Calculated properties

compound, system, method, remark, result
clean (0001) surface of ruthenium, "reaction Ru(EtCp)2 → C14H17Ru* + H* (by C-H scission; Ru(EtCp)2 = bis(ethylcyclopentadienyl)ruthenium) at a full inhibitor layer of pivalic acid (bound by tBuCOOH → C5H9O2* + ½ H2; 3.8 per nm²), less one molecule per cell,, 1.57 nm² cell", rev-vdW-DF2//r2SCAN+rVV10, "not checked against measurements; a higher saddle may lie on the way; an unconfirmed saddle; the inhibitors move aside, over an unknown barrier", "E_TS − E(separated reactants) 0.56 eV; surface reaction barrier starting from the adsorbed state 1.07 eV; transition-state destabilization by the inhibitor (positive if raised), inhibited minus uninhibited surface at their respective best sites 2.39 eV"
"amorphous multicomponent oxide with In, Ga and Zn cations in a mole ratio of 1:2:1", "O atom (bonded to 1 Ga and 2 Zn; 1.53 Å from the defect) at interstitial H (charge -1; as a hydroxyl; nearest metals Zn at 2.4 Å, Ga at 2.5 Å, Zn at 2.6 Å, Ga at 2.7 Å and Zn at 2.7 Å)", LAK on r2SCAN geometries, "such values missed their lab check; a learned potential made the glass; it may ionize in a larger cell; metals trap two of the electrons, and in HSE06 such forms are almost never as stable as charge +1", ¹⁷O quadrupole coupling C_Q (eQV_zz/h) 4.55 MHz